Calculated properties

At the HSE level, Lu₂MnIr₄As₃ (space group P4̄m2, tetragonal) (remark: not the ground state; doubtful: it includes the strain energy of another functional's geometry) shows a ΔH_f of -0.78 eV atom⁻¹.
At the GGA-PBEsol level, CeNiAlGa3 (space group Cmcm) shows a ΔH_f of -0.55 eV atom⁻¹.
At the PET-OMat-S (machine-learned potential) level, NbV₇C₈ (space group P3m1, trigonal) shows a ΔH_f of 0.02 eV atom⁻¹.
At the AM05 level, Ru₇Co (space group R3̄m, rhombohedral) (remark: doubtful: it includes the strain energy of another functional's geometry) shows a ΔH_f of 0.44 eV atom⁻¹.
According to optB88-vdW, PbZn₄Se₅ (space group I4̄m2, tetragonal) (remark: doubtful: it includes the strain energy of another functional's geometry) has a ΔH_f of -0.59 eV atom⁻¹.
According to rSCAN, BaOsGeO₆ (space group P312, trigonal) (remark: doubtful: it includes the strain energy of another functional's geometry) has a ΔH_f of -1.87 eV atom⁻¹.
At the GGA-PBEsol level, Cd5ZnSTe5 (space group P3m1) shows a ΔH_f of -0.39 eV atom⁻¹.
According to GGA-PBEsol, MnNi6In (space group P4/mmm) has a ΔH_f of -0.08 eV atom⁻¹.
According to MACE-MPA-0 (machine-learned potential), In5Ga2N7 (space group R3m) has a ΔH_f of -0.06 eV atom⁻¹.
At the HSE level, SrCo₂Ga₂ (space group Fddd, orthorhombic) (remark: doubtful: it includes the strain energy of another functional's geometry) shows a ΔH_f of 0.03 eV atom⁻¹.
At the OFR2 level, Pt₂AuTe₆ (space group P3̄1m, trigonal) shows a ΔH_f of -0.31 eV atom⁻¹.
According to PET-OMat-S (machine-learned potential), TiMnPtIn (space group F4̄3m, cubic) has a ΔH_f of -0.33 eV atom⁻¹.